| Crystal | Symmetry | Method | Remark | Net moment [μB per atom] |
|---|---|---|---|---|
| HfZn$_4$N$_4$ | No. 166 | r2SCAN | - | 0.00 |
| Ga$_2$CuCo | No. 225 | r2SCAN | - | 0.00 |
| BiCrTb$_3$Nd$_3$Te | No. 174 | r2SCAN | 4f moments left out | 0.12 |
| Zn$_3$Ba$_3$N$_4$ | No. 217 | r2SCAN | - | 0.00 |
| AuGeSe3 | Pm | r2SCAN+rVV10 | - | 0.00 |
| In$_2$Ni$_2$O$_5$ | No. 13 | r2SCAN+U | - | 0.00 |
| Ni18AlO38 | R-3 | r2SCAN | - | 0.00 |
| Sr3MgAs6O18I2 | P3 | r2SCAN+rVV10 | - | 0.00 |
| VMg$_4$O$_5$ | No. 139 | r2SCAN+U | - | 0.00 |
| Cr$_2$YSi$_2$C | No. 123 | PBEsol | the magnetic order is undecided | 0.17 |
| GaSc$_2$FeO$_6$ | No. 33 | r2SCAN+U | - | 0.00 |
| CuBeO2 | P42/mmc | r2SCAN+U+rVV10 | - | 0.00 |
| Mn$_4$GeSe$_2$ | No. 139 | r2SCAN | - | 0.00 |
| CdMg$_3$S$_4$ | No. 215 | r2SCAN | - | 0.00 |
| AgMg$_4$Sb$_3$ | No. 160 | r2SCAN+rVV10 | - | 0.00 |
| CuBaO$_2$ | No. 5 | r2SCAN+U+rVV10 | - | 0.00 |
| Sc$_3$SiS$_2$ | No. 71 | r2SCAN | - | 0.00 |
| RuAu$_2$Se$_3$ | No. 6 | r2SCAN+rVV10 | - | 0.00 |
| Na$_2$Mg$_6$C$_7$O$_{21}$ | No. 165 | HSE06 | - | 0.00 |
| V$_2$TiS$_7$ | No. 11 | r2SCAN+rVV10 | the magnetic order is undecided | 0.20 |
| GaInZn$_3$N$_4$ | No. 160 | r2SCAN | - | 0.00 |
| Li3PO4 | P-43n | r2SCAN | - | 0.00 |
| SiO | P21 | r2SCAN | - | 0.00 |
| Mn$_4$BiCsTe$_3$ | No. 38 | HSE06 | - | 0.00 |